Calculated properties

Q: What does DFT (r2SCAN) give for Hg3SSeTe [Cm] (remark: without LO-TO splitting)?
A: The highest zone-center phonon frequency is 241 cm-1.

Task: estimate the DFT (PBEsol) result for CsLi2As [R-3m] (remark: without LO-TO splitting).
Answer: highest zone-center phonon frequency 431 cm-1

Task: estimate the DFT (r2SCAN) result for Nb4Mn [I4/m] ((001) plane strained biaxially by +3%) (remark: without LO-TO splitting).
Answer: highest zone-center phonon frequency 239 cm-1

Q: What does DFT (r2SCAN) give for SrMg4Sc [F-43m] (+0.8% [110] uniaxial strain) (remark: without LO-TO splitting)?
A: The highest zone-center phonon frequency is 320 cm-1.

Q: What does DFT (r2SCAN) give for Zn2Si2PSb3 [C2] (remark: without LO-TO splitting)?
A: The highest zone-center phonon frequency is 428 cm-1.

Q: What does SOGGA give for Be2SrAs2 [P-3m1] (remark: without LO-TO splitting)?
A: The highest zone-center phonon frequency is 469 cm-1.

Task: estimate the DFT (PBEsol) result for Sb2AlP2As [P-3m1] (remark: without LO-TO splitting).
Answer: highest zone-center phonon frequency 250 cm-1

Task: estimate the vdW-DF3-opt1 result for KAlSbH [R3m] (remark: without LO-TO splitting).
Answer: highest zone-center phonon frequency 1562 cm-1

Q: What does PET-OMat-S (machine-learned potential) give for HfTaNi6 [P-6m2] (remark: without LO-TO splitting)?
A: The highest zone-center phonon frequency is 260 cm-1.

Task: estimate the MACE-MPA-0 (machine-learned potential) result for Ti2PdCu [P4/mmm] (remark: doubtful: it relaxed to a cell whose proportions differ from the given one's by over 8%; without LO-TO splitting).
Answer: highest zone-center phonon frequency 239 cm-1

Task: estimate the GFN1-xTB (tight binding) result for epsilon-titanium(II) oxide ((0001) plane strained biaxially by +1.5%) (remark: without LO-TO splitting).
Answer: highest zone-center phonon frequency 453 cm-1

Task: estimate the DFT (PBEsol) result for CsLaSe2 [P-3m1] (remark: without LO-TO splitting).
Answer: highest zone-center phonon frequency 160 cm-1